[r2SCAN meta-GGA] nickel disilicide (space group Fm3̄m), fluorite structure, uniaxial tension along [100], all other stress components relaxed: bond length d of the most stretched Si–Si pair at a tensile strain of 0% = 2.692 Å, bond length d of the most stretched Si–Si pair at a tensile strain of 1% = 2.719 Å, bond length d of the most stretched Si–Si pair at a tensile strain of 2.5% = 2.759 Å, bond length d of the most stretched Si–Si pair at a tensile strain of 5% = 2.826 Å, bond length d of the most stretched Si–Si pair at a tensile strain of 7.5% = 2.894 Å, bond length d of the most stretched Si–Si pair at a tensile strain of 10% = 2.961 Å